Simulation summary

When the (001) surface of TlPbF3 (space group Pnma) is calculated with r2SCAN+rVV10, the surface formation energy is 0.06 J/m².

When the (023) face of PbHfS3 (space group Cmcm) is calculated with r2SCAN+rVV10 (remark: perhaps lowered by a distortion), the surface formation energy is 0.56 J/m².